* gaseous As(SMe)3, name: tris(methanethiolato)arsine: CCSD(T)//ωB97X-D3(BJ) (remark: not checked against measurements) vertical ionization energy 8.49 eV, adiabatic ionization energy 8.14 eV, adiabatic electron affinity 0.43 eV, anion vertical detachment energy 1.53 eV
* gaseous Pt(CO)3(py), name: tricarbonyl(pyridine)platinum: ωB97M-V//ωB97X-D3(BJ) (remark: not checked against measurements) vertical ionization energy 8.08 eV, adiabatic ionization energy 7.00 eV, adiabatic electron affinity (the anion is in loosely held pieces) 1.15 eV, anion vertical detachment energy (the anion is in loosely held pieces) 1.59 eV
* gaseous LaCl2(NHtBu), name: (tert-butylamido)dichlorolanthanum: ωB97M-V//ωB97X-D3(BJ) (remark: not checked against measurements) vertical ionization energy 8.57 eV, adiabatic ionization energy (the cation is rearranged) 7.79 eV, vertical electron affinity 0.75 eV, adiabatic electron affinity 0.87 eV, anion vertical detachment energy 0.97 eV
* gaseous ScH(OiPr)2, name: hydridodiisopropoxoscandium: PBE0-D3(BJ)//ωB97X-D3(BJ) (remark: not checked against measurements) vertical ionization energy 8.83 eV, adiabatic ionization energy (the cation is rearranged) 7.20 eV, vertical electron affinity 0.28 eV, adiabatic electron affinity 0.50 eV, anion vertical detachment energy 0.68 eV